Simulation summary

- CuSn2S4 in Fd-3m: r2SCAN+rVV10 absolute reflectance anisotropy between polarizations at 555 nm 0 points
- KUS3 in Cmcm: DFT (r2SCAN) compression modulus 36 GPa